At the r²SCAN+D4 level, rhombohedral RbClF<sub>2</sub> (R-3m) (in the unit cell of CsClF<sub>2</sub>) shows a static ε<sub>r</sub> of 7.4. At the DFT-r2SCAN level, rhombohedral K<sub>2</sub>LaTlI<sub>6</sub> (R3) shows a static ε<sub>r</sub> of 7.7. According to DFT-PBEsol, bronze-phase titanium dioxide ([001], [010] shear strain component = +2.25%) has a static ε<sub>r</sub> of 31.8. In the lab, unstrained TiO2 (rutile, P42/mnm) shows a static permittivity of 100 (ceramic). According to DFT-PBEsol, orthorhombic SrGeSn<sub>2</sub>O<sub>6</sub> (Imm2) has a static ε<sub>r</sub> of 43.3. At the DFT-PBEsol level, hexagonal potassium peroxide (KO) (P6<sub>3</sub>/mmc) shows a static ε<sub>r</sub> of 9.5. At the r²SCAN+D3(BJ) level, BaN6 (Fddd) shows a static ε<sub>r</sub> of 6.3. Measurements on BaN6 (P21/m) find a static permittivity of 7.7. At the DFT-r2SCAN level, Cd2Br3Cl3 (C2) (at 1 GPa) shows a static ε<sub>r</sub> of 7.5. According to DFT-PBEsol, monoclinic CaTl<sub>2</sub>I<sub>4</sub> (C2/m) has a static ε<sub>r</sub> of 12.7. According to DFT-PBEsol, tetragonal NaIn<sub>3</sub>P<sub>2</sub>Se<sub>2</sub> (P-4m2) (remark: doubtful) has a static ε<sub>r</sub> of 10.9. At the DFT-r2SCAN level, CsBaIrH6 (F-43m) shows a static ε<sub>r</sub> of 9.4. At the DFT-PBEsol level, tetragonal CsCaAs (P4/nmm) shows a static ε<sub>r</sub> of 12.5. At the r²SCAN+D3(BJ)-ATM level, double perovskite Ba<sub>2</sub>ScTaO<sub>6</sub> shows a static ε<sub>r</sub> of 36.4. At the DFT-r2SCAN level, orthorhombic CdZn<sub>2</sub>Se<sub>3</sub> (Imm2) (at p = 2 GPa) shows a static ε<sub>r</sub> of 9.4. According to DFT-r2SCAN, tetragonal Ba<sub>2</sub>H<sub>2</sub>BrI (P4mm) has a static ε<sub>r</sub> of 9.6. According to DFT-r2SCAN, RbHS (I4/m) has a static ε<sub>r</sub> of 7.6. At the DFT-r2SCAN level, tetragonal LiBSe<sub>2</sub> (I-42d) (at p = 4.5 GPa) shows a static ε<sub>r</sub> of 7.6.